Calculated properties

Ca3Pd2 (space group P4/mbm, tetragonal) / r2SCAN / average volume per atom 25.2 Å3/atom